{"compound": "Rb3Cr(OH)6", "space_group": "R-3c", "method": "r2SCAN+U", "formation energy from the elements [eV atom⁻¹]": -1.5}
{"compound": "LaHf2Co9", "space_group": "R-3m", "method": "r2SCAN meta-GGA", "formation energy from the elements [eV atom⁻¹]": -0.1}
{"compound": "Y₂Se₂S", "space_group": "C2/m, #12", "method": "r2SCAN+rVV10", "formation energy from the elements [eV atom⁻¹]": -2.2}
{"compound": "FeNbO₃F", "space_group": "P2₁/m, #11", "method": "r2SCAN+U", "formation energy from the elements [eV atom⁻¹]": -2.6}
{"compound": "PtGe₂Te₂Se₂", "space_group": "C2/m, #12", "method": "r2SCAN+rVV10", "formation energy from the elements [eV atom⁻¹]": -0.3}
{"compound": "Gd₄GaSbS₉", "space_group": "Aea2, #41", "method": "r2SCAN meta-GGA", "formation energy from the elements [eV atom⁻¹]": -1.8}
{"compound": "La₄IrAg₃", "space_group": "P4/mmm, #123", "method": "r2SCAN meta-GGA", "formation energy from the elements [eV atom⁻¹]": -0.4}
{"compound": "Li₂MoSiN₄", "space_group": "I4̄, #82", "method": "r2SCAN meta-GGA", "formation energy from the elements [eV atom⁻¹]": -0.9}